{"compound": "InN(000-1) with adsorbed H", "system": "reaction H* → H(g) (desorption of a radical) at a surface N atom, three-quarters of the surface atoms H-terminated, A = 1.30 nm² per cell", "method": "RPBE//r2SCAN+rVV10", "remark": "not checked against measurements", "ΔE_des [eV]": 4.53}
{"compound": "otherwise clean mixed-dimer GaP(001)-(2×4) surface", "system": "reaction Cl* → Cl(g) (desorption of a radical) at a surface Ga atom, one P neighbor left uncapped, A_cell = 2.36 nm²", "method": "HSE06-D3(BJ)//r2SCAN+rVV10", "remark": "not checked against measurements", "ΔE_des [eV]": 2.74}
{"compound": "otherwise clean InP(111)A-2×2", "system": "reaction CH3* → CH3(g) (desorption of a radical) at a surface In atom, a neighbouring P bears nothing, 1.80 nm² cell", "method": "RPBE//r2SCAN+rVV10", "remark": "not checked against measurements", "ΔE_des [eV]": 0.93}
{"compound": "otherwise H-passivated diamond(001)-2×1", "system": "reaction SiH3* → SiH3(g) (desorption of a radical) at a surface C atom, adjacent C-H group, surface supercell of 1.01 nm²", "method": "r2SCAN+rVV10", "remark": "not checked against measurements", "ΔE_des [eV]": 3.46}